First-principles data

Within DFT (r2SCAN), CeNF (P4/nmm) (at 600 K) is found to have a third- to second-order force ratio F3/F2 in percent at classical thermal displacements of 17, a percentage contribution of four-phonon processes to the scattering of heat-carrying phonons of 12 and an off-diagonal contribution to lattice thermal conductivity in percent of 8.

ZnCd2MgTe4 (I-4, No. 82) was studied in r²SCAN and r²SCAN+rVV10 (remark: signs depend on the cell's orientation), where its electro-optic coefficient r63 equals 4.26 pm/V, its electro-optic coefficient r41 equals 4.03 pm/V, its electro-optic coefficient r51 equals 0.14 pm/V and its electro-optic coefficient r13 equals 0.11 pm/V.